## Cd8SeS3Te4 in C2, on the lattice of Hg8SeS3Te4
r2SCAN-L results
calculated E$_g$^dir: 0.930 eV

## Pb$_2$BiTaO$_6$ (lead bismuth tantalum oxide) in #25
GW (G0W0@r2SCAN) results
calculated E$_g$^dir: 1.996 eV

## Be$_2$Sn$_2$P$_3$Bi in #5
vdW-DF2 results
remark: doubtful: the gap is so narrow that the bands may be crossed or inverted
calculated E$_g$^dir: 0.204 eV

## rhombohedral moly disulfide
v2-sregTM results
calculated E$_g$^dir: 1.819 eV

## BiSbS$_3$ in #12, lattice fixed to that of BiSbSe$_3$
GW (G0W0@HSE06) results
calculated E$_g$^dir: 1.795 eV

## strontium tungsten oxide in #13
DFT-HSE06 results
calculated E$_g$^dir: 4.906 eV

## Pb$_2$SnZnSe$_4$ (lead tin zinc selenide) in #6
r2SCANh results
calculated E$_g$^dir: 2.194 eV
median optical transition energy: 4.639 eV

## zinc-blende SiGe in F-43m, +2% uniaxial strain along [001]
PBE0 results
calculated E$_g$^dir: 3.164 eV

## Au2AlGaO4 in R-3m, on the lattice of Ag2AlGaO4
HSE12s results
calculated E$_g$^dir: 2.728 eV
Hill-averaged shear modulus G$_H$: 75.25 GPa
Young's modulus (Voigt–Reuss–Hill average): 200.1 GPa
C11: 317.2 GPa
C12: 113.4 GPa
C13: 105.1 GPa

## LaPb2BiO6 in R-3
mBJ results
calculated E$_g$^dir: 2.530 eV

## CuNCO in Pm
evGW0@r2SCAN results
calculated E$_g$^dir: 2.274 eV
median optical transition energy: 5.352 eV

## C$_4$H$_8$Cl$_2$N$_8$Zn in #14
DD-RSH-CAM results
calculated E$_g$^dir: 8.017 eV